First-principles data

Task: estimate the ωB97M-V//ωB97X-D3(BJ) result for the gas-phase dissociative ionization e⁻ + SiH(vinyl) → Si(vinyl)⁺ + H + 2 e⁻ (remark: not checked against measurements).
Answer: 0 K thermochemical threshold energy 9.82 eV

Q: What does r2SCAN+rVV10 with HSE06 band edges give for In(Mo) in rhombohedral MoS2 (remark: this method missed its lab check)?
A: The highest stable charge state is 0.00 e.